DFT results

r²SCAN run on (111)-oriented half-Heusler TiNiPb surface, NM calculation finished: surface formation energy = 1.64 J m⁻²